First-principles data

| crystal | case | functional | remark | result |
|---|---|---|---|---|
| OH-terminated α-cristobalite SiO₂(101) with 4.9 single Si-OH groups per nm² | band of the antisymmetric Ru-C stretch of CH bonded to two C and Ru (one mode per cell) at the reacting site after the step O-H* + RuCp2 → O-Ru(C5H5)* + CpH, slab model with a cell area of 1.6 nm² | PBEsol | the product may have lower forms | bond length averaged over the stretching bonds 2.079 Å |
| otherwise H-covered Si(111) | band of the Si-Si stretch of SiH3 bonded to Si (mixed with the motion of the slab's own bonds; one mode per cell) at the reacting site after the step SiH4(g) → SiH3* + H* (at two neighbouring top atoms (bare Si and bare Si)), 1.2 nm² cell | r2SCAN+rVV10 | the product may have lower forms | bond length averaged over the stretching bonds 2.340 Å; interatomic force constant along the bond axis, from the Cartesian Hessian 8.9 eV/Å²; relative weight of the specified vibration in the band 75 % |